DFT results

Formula, Space group, System, Method, Remark, Result
orthorhombic Bi2InAg, No. 71, -2% biaxial strain in the (001) plane, PET-OMAD-S (machine-learned potential), -, "energy relative to the unstrained cell 3.720 meV/atom; mean in-plane stress, positive in tension -1.128 GPa"
InSe, -, "two-dimensional structure, +0.5% biaxial strain in its plane", r2SCAN+D4, -, "energy relative to the unstrained cell 0.341 meV/atom; mean in-plane stress, positive in tension 0.371 N/m"
Ga2AlAs3, I-4m2, +3% uniaxial strain along [110], GFN1-xTB (tight binding), -, "energy relative to the unstrained cell 3.697 meV/atom; uniaxial stress, positive in tension 1.737 GPa"
wurtzite AlN, P63mc, -2.25% uniaxial strain along [11-20], MEAM (force field), -, "energy relative to the unstrained cell 3.455 meV/atom; uniaxial stress, positive in tension -4.893 GPa"
C, -, "sheet, +0.5% uniaxial strain in its plane, at right angles to a shortest lattice vector", MACE-MPA-0 (machine-learned potential), -, "energy relative to the unstrained cell 0.573 meV/atom; uniaxial stress, positive in tension 1.415 N/m"
hexagonal SnSrNa2O4, No. 187, +0.8% uniaxial strain along [0001], PBE, -, "energy relative to the unstrained cell 0.302 meV/atom; uniaxial stress, positive in tension 0.910 GPa"
monoclinic Al2Ga3InN6, No. 8, -2% uniaxial strain along [100], MACE-MPA-0 (machine-learned potential), -, "energy relative to the unstrained cell 3.821 meV/atom; uniaxial stress, positive in tension -5.077 GPa"
rhombohedral CoFeSi4, No. 166, +1.2% biaxial strain in the (0001) plane, MACE-MPA-0 (machine-learned potential), -, "energy relative to the unstrained cell 3.315 meV/atom; mean in-plane stress, positive in tension 3.380 GPa"
hcp Re, P63/mmc, +1% biaxial strain in the (11-20) plane, PET-OMat-S (machine-learned potential), -, "energy relative to the unstrained cell 5.160 meV/atom; mean in-plane stress, positive in tension 5.424 GPa"
monoclinic SnZrAs2I2, No. 10, +2% biaxial strain in the (100) plane, PBE+D3(BJ), doubtful, energy relative to the unstrained cell 2.548 meV/atom
14H-SiC, No. 156, +2% biaxial strain in the (0001) plane, PBE, doubtful, energy relative to the unstrained cell 13.56 meV/atom
trigonal ordered Cd0.5Hg0.5S, No. 156, +0.8% biaxial strain in the (10-10) plane, PET-MAD-S 1.6 (machine-learned potential), -, "energy relative to the unstrained cell 0.737 meV/atom; mean in-plane stress, positive in tension 0.567 GPa"
TiRuO3, R3c, -1% uniaxial strain along [0001], r2SCAN, -, "energy relative to the unstrained cell 0.365 meV/atom; uniaxial stress, positive in tension -1.064 GPa"
orthorhombic NbVO4, No. 65, "+3% uniaxial strain along [010], other dimensions held", PET-OMat-S (machine-learned potential), -, "energy relative to the unstrained cell 8.816 meV/atom; uniaxial stress, positive in tension 7.527 GPa"
monoclinic HfTa5C3Si3, No. 8, "-3% biaxial strain in the (001) plane, other dimensions held", PET-MAD-S 1.6 (machine-learned potential), -, "energy relative to the unstrained cell 42.76 meV/atom; mean in-plane stress, positive in tension -17.44 GPa"
tetragonal Al8Cu2NiTi, No. 89, -1.2% biaxial strain in the (110) plane, EAM (force field), -, "energy relative to the unstrained cell 0.656 meV/atom; mean in-plane stress, positive in tension -0.511 GPa"